Simulation summary

Hf₂SrBaO₆ in P4/mmm (biaxial ε∥ = -0.8%, (110) plane) was studied in DFT-PBEsol, where its relative change in the (110) interplanar spacing equals 0.544 %. Ni₃Co₃Fe₂ in P4mm (biaxial ε∥ = +4.5%, (110) plane) was studied in DFT-PBEsol, where its relative change in the (110) interplanar spacing equals -2.542 %. Within DFT-PBEsol, ZrAl3-type Pd3Tl in I4/mmm (+1% biaxial strain in the (110) plane) is found to have a relative change in the (110) interplanar spacing of -1.127 %. Within DFT-r2SCAN, Ru₂NbTa in P4mm (biaxial ε∥ = +4.5%, (110) plane) is found to have a relative change in the (110) interplanar spacing of -5.126 %. Within DFT-PBE, SnGe in I4̄m2 (biaxial ε∥ = -0.5%, (110) plane) is found to have a relative change in the (110) interplanar spacing of 0.278 %. Al₁₀W₃NbTi₂ in P4mm (biaxial ε∥ = -1.5%, (110) plane) was studied in DFT (LDA), where its relative change in the (110) interplanar spacing equals 0.708 %. Within DFT-PBEsol, Ba2ZrSnO6 in P4/mmm (+1.2% biaxial strain in the (110) plane) is found to have a relative change in the (110) interplanar spacing of -0.669 %. Sn₄CoMn in I422 (biaxial ε∥ = +1.5%, (110) plane) was studied in DFT-PBE (remark: doubtful), where its relative change in the (110) interplanar spacing equals -0.707 %. Ni₂Co₃Si₁₀ in I4/mmm (biaxial ε∥ = -0.8%, (110) plane) was studied in DFT-PBE, where its relative change in the (110) interplanar spacing equals 0.985 %. gadolinium vanadate in I4₁/amd (biaxial ε∥ = +1%, (110) plane) was studied in DFT-PBE, where its relative change in the (110) interplanar spacing equals -1.341 %. PZT 50/50 in P4mm (biaxial ε∥ = -1.2%, (110) plane) was studied in DFT-PBEsol, where its relative change in the (110) interplanar spacing equals 0.886 %. AgCuRu in I4mm (biaxial ε∥ = +1.5%, (110) plane) was studied in DFT-PBEsol, where its relative change in the (110) interplanar spacing equals -1.934 %. KTi2CP in P4mm (-1.5% biaxial strain in the (110) plane) was studied in DFT-PBEsol, where its relative change in the (110) interplanar spacing equals 0.554 %. Within DFT-PBE, sodium tetrafluoroaurate in I4/mcm (biaxial ε∥ = -1%, (110) plane) is found to have a relative change in the (110) interplanar spacing of 0.580 %. Within DFT-PBE, LiBeAs in P4/nmm (+2.25% biaxial strain in the (110) plane) is found to have a relative change in the (110) interplanar spacing of -2.144 %. Within DFT-PBEsol, CZTS in I4̄2m (biaxial ε∥ = +0.75%, (110) plane) is found to have a relative change in the (110) interplanar spacing of -0.604 %. Ga2AlNSb2 in I-4m2 (+1% biaxial strain in the (110) plane) was studied in DFT-PBE, where its relative change in the (110) interplanar spacing equals -1.208 %. Within DFT-PBEsol, Fe₃VN in P4/mmm (biaxial ε∥ = -0.5%, (110) plane) (remark: doubtful) is found to have a relative change in the (110) interplanar spacing of 0.281 %. Ti4Ru5Ni in P4/mmm (-1% biaxial strain in the (110) plane) was studied in DFT-PBEsol, where its relative change in the (110) interplanar spacing equals 0.816 %. stannite copper cadmium germanium selenide (biaxial ε∥ = +0.75%, (110) plane) was studied in DFT-r2SCAN, where its relative change in the (110) interplanar spacing equals -0.618 %. La3In4Ge in I4/mcm (+0.75% biaxial strain in the (110) plane) was studied in DFT-PBEsol, where its relative change in the (110) interplanar spacing equals -1.028 %. Within DFT-PBE, HfTi2Si2 in I4/mmm (+1.2% biaxial strain in the (110) plane) is found to have a relative change in the (110) interplanar spacing of -0.911 %. Within DFT-PBEsol, cristobalite-type boron arsenate in I4̄ (biaxial ε∥ = +0.75%, (110) plane) is found to have a relative change in the (110) interplanar spacing of -0.526 %. AuAl₂ in I4/mcm (biaxial ε∥ = +2.25%, (110) plane) was studied in DFT-PBEsol, where its relative change in the (110) interplanar spacing equals -3.061 %.